At the LDA level, Ca3 Ga1 N1 [Pm-3m, cubic] shows a bulk modulus K of 56 GPa.
According to r2SCAN, Sr3STe2 [P-3m1] has a bulk modulus K of 39 GPa.
According to SOGGA, Se3 Y2 [R-3c, rhombohedral] has a bulk modulus K of 65 GPa.
At the PBEsol level, Ag1 Ti4 Zn1 [P4/mmm, tetragonal] shows a bulk modulus K of 125 GPa.